DFT results

* ordered YTe₀.₅Se₀.₅ in R3m, no. 160: r²SCAN formation energy -1.81 eV/atom